## interstitial N near the interface of amorphous Al2O3 on amorphous InGaZnO4, 1.1 Å into the amorphous InGaZnO4 from interface 1, bonded to 1 Ga + 2 O at charge +3, bonded to 1 Al + 1 Ga + 1 O + 1 Zn at charge -1
HSE results
remark: one site in one model; a lower electronic state wasn't relaxed; not converged with the cell's size; this method missed its lab check
effective correlation energy U (charge +2): -0.39 eV

## O_i point defect near the interface of a-Al2O3 on a-In3GaZn2O8, 3.6 Å into the amorphous Al2O3 from interface 1, bonded to 1 Al + 1 In + 1 O at charge +1, bonded to 3 Al at charge -2
TASK results
remark: one site in one model; not converged with the cell's size; the same calculation in HSE06 missed its lab check
effective correlation energy U (charge -1): 0.20 eV

## N-for-O substitution in amorphous Ga-Zn oxide with 1 Ga to every 1 Zn, at an O site originally bonded to Ga at 1.86 Å, Ga at 1.87 Å, Zn at 1.93 Å
HSE06 (relaxed in HSE06) results
remark: a learned potential made the glass; not checked against measurements, and a related check on crystals missed; one site in one model
effective correlation energy U: 0.78 eV

## O_i point defect near the interface of a-HfO2 on a-Al2O3, 1.8 Å into the amorphous HfO2 from interface 1, bonded to 2 Al + 1 O at charge +2, bonded to 4 Al at charge -2
TASK results
remark: one site in one model; the defect moves or rebonds away from this site; its depth differs with its charge; the same calculation in HSE06 missed its lab check
effective correlation energy U (charge +1): 0.20 eV

## V_In defect in the vicinity of the interface between Al2O3 and the As-terminated (001) surface of In0.5Ga0.5As, 8.4 Å into the In0.5Ga0.5As from interface 2, the lower As-terminated (001) face of In0.5Ga0.5As against Al2O3, at a site bonded to 4 As
TASK results
remark: one site in one model; the defect moves or rebonds away from this site; not converged with the cell's size; the same calculation in HSE06 missed its lab check
effective correlation energy U (charge +2): -0.43 eV
effective correlation energy U (charge +1): 1.00 eV

## Ga_As point defect close to the Al2O3/GaAs(001) interface, As-terminated on the GaAs side, 9.4 Å into the GaAs from interface 2, the lower As-terminated (001) face of GaAs against Al2O3, at a site bonded to 4 Ga
HSE results
remark: one site in one model; not converged with the cell's size; this method missed its lab check
effective correlation energy U (charge +1): 0.22 eV
effective correlation energy U (charge 0): 0.43 eV
effective correlation energy U (charge -1): 0.32 eV

## C-on-Si substitution near the interface of a nitrided SiO2 layer on 4H-SiC(11-20), 2.3 Å into the 4H-SiC from interface 1, at a site bonded to 3 C + 1 N
HISS results
remark: one site in one model; the same calculation in HSE06 missed its lab check
effective correlation energy U (charge 0): 3.78 eV
effective correlation energy U (charge -1): 0.06 eV

## near-interface N_O in an a-SiO2/a-InGaZnO4 stack, 3.0 Å into the amorphous InGaZnO4 from interface 1, at a site bonded to 1 Ga + 1 In + 2 Zn
HSE results
remark: one site in one model; includes a wider rearrangement of the stack; not converged with the cell's size; an unsure charge correction; its depth differs with its charge; this method missed its lab check
effective correlation energy U (charge +4): -0.60 eV
effective correlation energy U (charge +3): -0.05 eV
effective correlation energy U (charge +2): -1.34 eV

## interstitial O in amorphous In-Ga-Zn oxide (In:Ga:Zn = 3:1:1), at a site where it rests at charge 0 as a peroxide ion, with O bonded to In at 2.23 Å, In at 2.26 Å, and O bonded to In at 2.08 Å, Ga at 2.14 Å
DD-PBE0 results
remark: a learned potential made the glass; not checked against measurements, and a related check on crystals missed; a single hole may be bound too weakly; one site in one model; includes a lasting rearrangement of the glass
effective correlation energy U: -1.20 eV

## an N vacancy near the interface of pseudomorphic Al0.5Ga0.5N on GaN(0001), 3.6 Å into the GaN from interface 2, the N face, (000-1), of GaN against Al0.5Ga0.5N, at a site bonded to 4 Ga
r²SCAN results
remark: one site in one model; the same calculation in HSE06 missed its lab check
effective correlation energy U (charge +2): -0.06 eV
effective correlation energy U (charge +1): 2.55 eV
effective correlation energy U (charge 0): 0.16 eV

## interstitial H near the interface of orthorhombic Hf0.5Zr0.5O2(100) on amorphous Al2O3, 6.5 Å into the orthorhombic Hf0.5Zr0.5O2 from interface 1, bonded to 1 O at charge +1, bonded to 1 Hf + 1 Zr at charge -1
TASK results
remark: one site in one model; the H stays a proton, with its electrons on the stack's own atoms; its depth differs with its charge; the same calculation in HSE06 missed its lab check
effective correlation energy U (charge 0): -2.99 eV

## Mg on Hf's site near the interface of monoclinic HfO2(001) on amorphous SiO2, 1.2 Å into the monoclinic HfO2 from interface 2, at a site bonded to 7 O
r²SCAN results
remark: one site in one model; involves a charge at which the stack's own anions bond to each other; the same calculation in HSE06 missed its lab check
effective correlation energy U (charge -1): 0.39 eV

## near-interface V_In in a pseudomorphic In0.5Ga0.5As/InP(001) heterostructure, 8.1 Å into the In0.5Ga0.5As from interface 1, at a site bonded to 4 As
HSE results
remark: one site in one model; the defect moves or rebonds away from this site; this method missed its lab check
effective correlation energy U (charge -1): 0.06 eV

## an O vacancy near the interface of HfSiO4 on Si(001), 0.7 Å into the amorphous HfSiO4 from interface 2, the lower (001) face of Si against HfSiO4, at a site bonded to 2 Hf + 1 Si
TASK results
remark: one site in one model; not converged with the cell's size; a lower structure may be missing; the same calculation in HSE06 missed its lab check
effective correlation energy U (charge +1): -0.28 eV

## near-interface In_Hf in an a-HfO2/a-InGaZnO4 stack, 1.5 Å into the amorphous HfO2 from interface 1, at a site bonded to 6 O
TASK results
remark: one site in one model; includes a wider rearrangement of the stack; involves a charge at which the stack's own anions bond to each other; not converged with the cell's size; the same calculation in HSE06 missed its lab check
effective correlation energy U (charge 0): -1.33 eV

## interstitial H near the interface of orthorhombic Hf0.5Zr0.5O2(100) on amorphous SiO2, 6.4 Å into the amorphous SiO2 from interface 1, bonded to 1 O at charge +1, bonded to 1 Si at charge -1
r²SCAN results
remark: one site in one model; the H stays a proton, with its electrons on the stack's own atoms; its depth differs with its charge; the same calculation in HSE06 missed its lab check
effective correlation energy U (charge 0): -0.83 eV

## N vacancy close to the GaN(1-100)/Si3N4 interface, 5.2 Å into the amorphous Si3N4 from interface 2, at a site bonded to 3 Si
HISS results
remark: one site in one model; the same calculation in HSE06 missed its lab check
effective correlation energy U (charge 0): 0.48 eV

## near-interface V_Si in a SiO2/Si0.75Ge0.25(110) stack (Si0.75Ge0.25 strained to Si), 8.5 Å into the Si0.75Ge0.25 from interface 2, at a site bonded to 1 Ge + 3 Si
r²SCAN results
remark: one site in one model; a nearby site is lower; a lower state of another sort isn't counted; the same calculation in HSE06 missed its lab check
effective correlation energy U (charge +1): 0.16 eV
effective correlation energy U (charge 0): 0.64 eV
effective correlation energy U (charge -1): 0.39 eV
effective correlation energy U (charge -2): 0.34 eV

## V_As defect in the vicinity of the interface between Al2O3 and the In-terminated (001) surface of InAs, 8.2 Å into the InAs from interface 2, the lower cation-terminated (001) face of InAs against Al2O3, at a site bonded to 4 In
HISS results
remark: one site in one model; includes a wider rearrangement of the stack; a charge may be bound only by the small cell; the same calculation in HSE06 missed its lab check
effective correlation energy U (charge -2): 0.04 eV

## O vacancy near the interface in Hf0.5Zr0.5O2/SiO2/Si(001), 4.6 Å into the amorphous Hf0.5Zr0.5O2 from interface 2, the first interface of SiO2 with Hf0.5Zr0.5O2, at a site bonded to 2 Hf + 1 Zr
HISS results
remark: one site in one model; a nearby site is lower; a lower state of another sort isn't counted; not converged with the cell's size; a lower structure may be missing; the same calculation in HSE06 missed its lab check
effective correlation energy U (charge +1): 0.09 eV

## N vacancy close to the GaN(0001)/Al2SiO5 interface, 6.1 Å into the GaN from interface 2, the N face, (000-1), of GaN against Al2SiO5, at a site bonded to 4 Ga
TASK results
remark: one site in one model; not converged with the cell's size; an unsure charge correction; the same calculation in HSE06 missed its lab check
effective correlation energy U (charge +2): -0.33 eV

## O at an interstitial site in amorphous Ga-Zn oxide (Ga:Zn = 1:2 at. ratio), at a site where it rests at charge 0 as a peroxide ion, with O bonded to Ga at 1.89 Å, Zn at 1.98 Å, and O bonded to Zn at 1.96 Å, Zn at 1.98 Å
HISS results
remark: a learned potential made the glass; not checked against measurements, and a related check on crystals missed; a single hole may be bound too weakly; one site in one model; includes a lasting rearrangement of the glass; a lower form of another sort isn't counted
effective correlation energy U: -0.84 eV

## Ga_i point defect near the interface of a-Al2O3 on a-InGaZn4O7, 0.2 Å into the amorphous Al2O3 from interface 1, bonded to 4 O at charge +3, bonded to 3 O + 2 Zn at charge +1
r²SCAN results
remark: one site in one model; includes a wider rearrangement of the stack; the defect moves or rebonds away from this site; not converged with the cell's size; its depth differs with its charge; the same calculation in HSE06 missed its lab check
effective correlation energy U (charge +2): -1.16 eV

## O at an interstitial site in amorphous In-Zn oxide (In:Zn = 1:2 at. ratio), at a site where it rests at charge 0 as a peroxide ion, with O bonded to Zn at 1.97 Å, Zn at 2.08 Å, and O bonded to In at 2.13 Å, In at 2.23 Å, Zn at 2.42 Å
DD-PBE0 results
remark: a learned potential made the glass; not checked against measurements, and a related check on crystals missed; a single hole may be bound too weakly; one site in one model; includes a lasting rearrangement of the glass
effective correlation energy U: -0.73 eV

## near-interface Ga_Hf in an a-HfO2/a-InGaZn4O7 stack, 0.4 Å into the amorphous HfO2 from interface 2, at a site bonded to 7 O
HSE results
remark: one site in one model; involves a charge at which the stack's own anions bond to each other; this method missed its lab check
effective correlation energy U (charge 0): -0.91 eV

## vacant Si site near the boundary between Si4O5N2 and a Si(001) substrate, 7.7 Å into the Si from interface 1, at a site bonded to 4 Si
HISS results
remark: one site in one model; a broken-symmetry spin state; the same calculation in HSE06 missed its lab check
effective correlation energy U (charge -1): 0.30 eV

## interstitial O in a non-crystalline In-Ga-Zn mixed oxide (In:Ga:Zn = 5:1:3 by moles of metal), at a site where it rests at charge 0 as a peroxide ion, with O bonded to Zn at 1.97 Å, In at 2.35 Å, and O bonded to In at 2.11 Å, In at 2.16 Å
DD-PBE0 results
remark: a learned potential made the glass; not checked against measurements, and a related check on crystals missed; a single hole may be bound too weakly; one site in one model
effective correlation energy U: -0.63 eV

## interstitial O near the interface of HfO2 on Ge(001), 0.5 Å into the Ge from interface 1, the upper (001) face of Ge against HfO2, bonded to 2 Ge at charge +2, bonded to 1 Ge + 1 Hf at charge -2
TASK results
remark: one site in one model; includes a wider rearrangement of the stack; the defect moves or rebonds away from this site; not converged with the cell's size; its depth differs with its charge; the same calculation in HSE06 missed its lab check
effective correlation energy U (charge 0): 1.28 eV
effective correlation energy U (charge -1): -1.00 eV

## H_i point defect near the interface of a-La2O3 on a-SiO2, 1.6 Å into the amorphous La2O3 from interface 2, bonded to 1 La + 1 O at charge +1, bonded to 3 La at charge -1
r²SCAN results
remark: one site in one model; the H stays a proton, with its electrons on the stack's own atoms; the same calculation in HSE06 missed its lab check
effective correlation energy U (charge 0): -2.62 eV

## Ga vacancy point defect near the junction of GaN(0001) and Al0.25Ga0.75N lattice-coherent with it in the plane, 1.0 Å into the GaN from interface 1, the Ga face, (0001), of GaN against Al0.25Ga0.75N, at a site bonded to 4 N
HSE results
remark: one site in one model; this method missed its lab check
effective correlation energy U (charge -1): 0.43 eV
effective correlation energy U (charge -2): 0.40 eV

## N vacancy close to the SiO2/GaN interface for the two polar orientations of GaN, 0.7 Å into the GaN from interface 2, the N face, (000-1), of GaN against SiO2, at a site bonded to 3 Ga + 1 Si
TASK results
remark: one site in one model; the defect moves or rebonds away from this site; includes a wider rearrangement of the stack; the same calculation in HSE06 missed its lab check
effective correlation energy U (charge +2): -2.02 eV

## interstitial O near the interface of amorphous HfO2 on amorphous In2O3, 1.4 Å into the amorphous In2O3 from interface 1, bonded to 2 In + 1 O at charge +2, bonded to 4 In at charge -2
TASK results
remark: one site in one model; includes a wider rearrangement of the stack; the defect moves or rebonds away from this site; not converged with the cell's size; its depth differs with its charge; the same calculation in HSE06 missed its lab check
effective correlation energy U (charge +1): 0.05 eV